Simulation summary

the reactant complex of the gas-phase protolysis Ti(OH)3F + H2O → Ti(OH)4 + HF, singlet by ωB97X-D3(BJ) → H–F distance (bond formed in the reaction) 2.40 angstrom, Mayer bond order of the new H–F bond made by the reaction 0.00
post-reactive complex in the gas-phase reaction of IrF6 with PH3 to give Ir(PH2)F5 and HF, spin multiplicity 4 by ωB97X-D3(BJ) → H–F distance (bond formed in the reaction) 0.96 angstrom, Mayer bond order of the new H–F bond made by the reaction 0.85
pre-reaction complex of the gas-phase protolysis Mo(NH2)F5 + NH3 → Mo(NH2)2F4 + HF, total electron spin 0 by ωB97X-D3(BJ) → H–F distance (bond formed in the reaction) 2.19 angstrom, Mayer bond order of the new H–F bond made by the reaction 0.00
WOF4···HF reactant complex on the gas-phase addition pathway to W(OH)F5, total electron spin 0 by ωB97X-D3(BJ) → distance between the H and F atoms whose bond is broken in the reaction 0.94 angstrom, H-F MBO (bond broken on reaction) 0.92, W–F distance (bond formed in the reaction) 2.50 angstrom, Mayer bond order of the new W–F bond made by the reaction 0.16, H–O distance (bond formed in the reaction) 4.53 angstrom, Mayer bond order of the new H–O bond made by the reaction 0.00
pre-reaction complex of the gas-phase protolysis WO(NH2)F3 + NH3 → WO(NH2)2F2 + HF, total electron spin 0 by ωB97X-D3(BJ) → H–F distance (bond formed in the reaction) 2.46 angstrom, Mayer bond order of the new H–F bond made by the reaction 0.00
transition state for conversion of Ru(CH3O)F4 and CH3OH into Ru(CH3O)2F3 and HF by homogeneous vapor-phase protonolysis, reaction path with spin multiplicity 2 by ωB97X-D3(BJ) (remark: spin-contaminated) → r_H–F (forming bond) 1.08 angstrom, H–F Mayer bond order (forming bond) 0.61
reactant complex (RC) for HfF4 + (CH3)2NNH2 → Hf(CH3N(CH3)NH)F3 + HF (protolysis, gas phase), total electron spin 0 by ωB97X-D3(BJ) → H–F distance (bond formed in the reaction) 2.65 angstrom, Mayer bond order of the new H–F bond made by the reaction 0.00
the transition state of the gas-phase protolysis TaF3I2 + HI → TaF2I3 + HF, singlet path by ωB97X-D3(BJ) → r_H–F (forming bond) 1.27 angstrom, H–F Mayer bond order (forming bond) 0.30